Simulation summary

orthorhombic BeCdSe2 in No. 26 was studied in r²SCAN, where its me* equals 0.17 m₀.
Within LDA, orthorhombic Al4S4TeSe in No. 44 is found to have an E_f of -0.99 eV per atom.
monoclinic Ag2HgSnS3Se in No. 8 (+1% uniaxial strain along [010]) was studied in HSE06, where its mean atomic volume equals 25.8 Å^3/atom.
Within PET-OMat-S (machine-learned potential), orthorhombic Mg3CdO4 in No. 25 is found to have a mean atomic volume of 12.7 Å^3/atom.
orthorhombic BaCaZnTe3 in No. 63 was studied in r2SCAN+D3(BJ), where its E_f equals -1.51 eV per atom.
tetragonal TiMoWAl in No. 99 was studied in PET-OMat-S (machine-learned potential) (remark: without LO-TO splitting), where its highest phonon wavenumber at q = 0 (without LO–TO splitting) equals 313 cm^-1.
trigonal Sc3Zn2Al in No. 164 was studied in r²SCAN, where its lowest optical phonon frequency at Γ (imaginary shown as negative) equals 89.55 cm^-1.
Within r²SCAN, tetragonal Li2InGaSe4 in No. 82 is found to have a lowest optical phonon frequency at Γ (imaginary shown as negative) of 69.70 cm^-1.
monoclinic SiGe9 in No. 8 was studied in MACE-MPA-0 (machine-learned potential), where its lowest optical phonon frequency at Γ (imaginary shown as negative) equals 78.18 cm^-1.
orthorhombic CsRbAuBi in No. 40 (on the lattice of CsKAuBi) was studied in r²SCAN, where its calculated direct band gap equals 1.268 eV.
rhombohedral In3AlPAs3 in No. 160 (-3% uniaxial strain along [1-100]) was studied in r2SCAN+D4, where its total energy per atom referenced to zero strain equals 6.653 meV/atom and its uniaxial stress σ (positive in tension) equals -2.677 GPa.
tetragonal Fe2CuAl3 in No. 123 was studied in rVV10+SOC, where its N(E) within ~0.4 eV of EF equals 0.840 states/eV per atom and its largest atomic spin magnetic moment equals 0.002 Bohr magnetons.
monoclinic NaLiCa2AsP in No. 6 was studied in HSE06, where its mean atomic volume equals 25.2 Å^3/atom.
cubic LiTiPtTl in No. 216 was studied in r²SCAN, where its hole effective mass (harmonic mean over directions) equals 0.843 m₀.
cubic Ba2AuP in No. 225 was studied in r²SCAN, where its calculated energy band gap equals 0.90 eV.
tetragonal Zr5TaIr2 in No. 115 was studied in HSE06, where its calculated energy band gap equals 0.00 eV.